Calculated properties

| crystal | system | theory | remark | result |
|---|---|---|---|---|
| decomposition of CoCl2* to CoCl* + Cl* over Co/Si-terminated CoSi(100) in the presence of coadsorbed CH3 (6.8 nm⁻²) | simulation cell of 1.17 nm² in the surface plane | optB88-vdW//rev-vdW-DF2 | the same calculation in rev-vdW-DF2 missed its lab check on clean surfaces' barriers; the layer rearranges into a higher form than its reference, and a lower one may exist; the barrier may be too high, as the path starts above the reactants' lowest state | forward barrier E_a,fwd, referenced to the adsorbed reactant 0.73 eV; E_a,rev (from separately adsorbed products) 0.86 eV |
| the reaction N2H4* → 2 NH2* on Ir(111) precovered with 3.1 acac per nm² | 1.61 nm² cell, acac: acetylacetonate | rev-vdW-DF2 | this method missed its lab check on clean surfaces' barriers; the layer rearranges into a higher form than its reference, and a lower one may exist; the layer has a lower arrangement that the search missed; the search may have missed a lower arrangement of the layer | forward barrier E_a,fwd, referenced to the adsorbed reactant 0.59 eV |
| the reaction Al(CH3CH(CH2)CH3)3* → Al(CH3CH(CH2)CH3)2* + CH3CH(CH2)CH3* on Al-terminated θ-CuAl2(001) precovered with 1.6 dmap per nm² | 1.83 nm² cell, dmap: 1-dimethylamino-2-propoxide | r2SCAN+rVV10//rev-vdW-DF2 | the same calculation in rev-vdW-DF2 missed its lab check on clean surfaces' barriers; the layer rearranges into a higher form than its reference, and a lower one may exist; an adsorbed state may be short-lived; it may split as it lands; the surface itself rearranges | forward barrier E_a,fwd, referenced to the adsorbed reactant 0.37 eV |
| reaction SiH3CH3* → CH3* + SiH3* on Si-terminated NiSi2(111) precovered with 5.2 CH3 per nm² | simulation cell of 1.15 nm² in the surface plane | rev-vdW-DF2 | this method missed its lab check on clean surfaces' barriers | forward barrier E_a,fwd, referenced to the adsorbed reactant 1.82 eV; E_a,rev (from separately adsorbed products) 2.20 eV; TS energy vs. gas-phase reactant 1.55 eV |
| F elimination from adsorbed RhF6 to adsorbed RhF5 on Si-terminated RhSi(011) (MnP-type, lattice axes b < a < c) carrying 7.6 I/nm² | simulation cell of 1.58 nm² in the surface plane | rev-vdW-DF2 | this method missed its lab check on clean surfaces' barriers; the layer rearranges into a higher form than its reference, and a lower one may exist | forward barrier E_a,fwd, referenced to the adsorbed reactant 0.26 eV; transition-state energy relative to that on the clean surface, both referenced to the gas phase 1.87 eV |
| surface reaction BH2N(C(CH3)(NCH3))(CH3)(ads) → Me-amd(ads) + BH2(ads) on Cu(111) | Me-amd: N,N'-dimethylacetamidinate | r2SCAN+rVV10//rev-vdW-DF2 | the same calculation in rev-vdW-DF2 missed its lab check; a lower, chelated state may have been missed | forward barrier E_a,fwd, referenced to the adsorbed reactant 1.11 eV |
| the reaction CH3CH(CH3)OH* → CH3CH(CH2)OH* + H* on Mo(110) precovered with 10.7 F per nm² | 1.12 nm² cell | optB88-vdW//rev-vdW-DF2 | the same calculation in rev-vdW-DF2 missed its lab check on clean surfaces' barriers; the layer has a lower arrangement that the search missed; the layer rearranges into a higher form than its reference, and a lower one may exist | forward barrier E_a,fwd, referenced to the adsorbed reactant 1.36 eV; transition-state energy relative to that on the clean surface, both referenced to the gas phase 0.06 eV |
| the reaction Ru(acac)2(CO)2* → Ru(acac)2(CO)* + CO* on Al-terminated RuAl(100) precovered with 4.3 C2H5 per nm² | 1.61 nm² cell, acac: acetylacetonate | r2SCAN+rVV10//rev-vdW-DF2 | the same calculation in rev-vdW-DF2 missed its lab check on clean surfaces' barriers | forward barrier E_a,fwd, referenced to the adsorbed reactant 2.36 eV; TS energy vs. gas-phase reactant 0.60 eV |